DFT results

With r2SCAN+rVV10, we obtain for clean GaSb(110) with adsorbed TiCl₄ (undissociated, 0.63 molecules/nm²) a shortest interfacial Ti-Sb bond, adsorbate Ti to substrate Sb of 3.08 Å and a largest change in d(Ti–Cl) from the free to the adsorbed molecule of 0.105 Å.